amorphous SiO2 with 2.1 OSiMe3 and 2.1 OH per nm², etch step (*O)3Si(OSi(CH3)3) + HF(g) → (*O)3SiF + Si(CH3)3(OH)(g) (HF replacing OSi(CH3)3), at the Si that starts bonded to O at 1.59, O at 1.61, O at 1.65 and O at 1.65 Å, whose 1.59 Å bond breaks, 1.45 nm² cell
functional: r2SCAN+rVV10
remark: one patch of a glass that a learned potential made; one site of one small amorphous model; the product has a lower form
highest occupied level of the slab (after the step, with any gaseous product gone, relative to vacuum): -7.21 eV
lowest unoccupied level of the slab (after the step, with any gaseous product gone, relative to vacuum): -1.59 eV